Simulation summary

formula, space group, theory, remark, result
Li2MnPuSe4, No. 10, r²SCAN, -, magnitude of the Mn spin magnetic moment with spin-orbit coupling 4.38 μ_B; magnitude of the Pu spin magnetic moment with spin-orbit coupling 4.12 μ_B; total spin magnetic moment with spin-orbit coupling 8.86 μB per formula unit
Cr2Pd6Cu, No. 69, r²SCAN, -, Cr-site V_zz 1.54 ×10²¹ V/m²; EFG asymmetry parameter η at the Cr site 0.29; magnitude of the Cr quadrupole coupling constant 5.59 MHz; highest NQR transition frequency for Cr 2.84 MHz; Cu-site V_zz -1.44 ×10²¹ V/m²; EFG asymmetry parameter η at the Cu site 0.71
BaSm2S4, No. 62, HSE, 4f levels left out, calculated bandgap energy 2.5 eV
C5H11CuN3O3, No. 2, HSE, -, calculated direct band gap 4.47 eV